Computed values

- MgZnO2 (space group P-4m2): GGA-PBEsol (remark: without LO-TO splitting) highest phonon wavenumber at q = 0 (without LO–TO splitting) 537 cm-1
- Hf2V2CN3 (space group Pmm2): GGA-PBEsol ΔEf -1.3 eV per atom
- CsCl-type PdAl, +3.38% shear strain between [110] and [001]: HSE DOS near EF (about ±0.2 eV) 0.256 states/eV per atom, Fermi-surface average of vF 12.67 10⁵ m/s, ΔE vs. the undeformed cell 3.346 meV atom⁻¹, σ_shear 2.330 GPa
- KBa2TaO5 (space group Immm): r²SCAN (remark: without LO-TO splitting) highest phonon wavenumber at q = 0 (without LO–TO splitting) 685 cm-1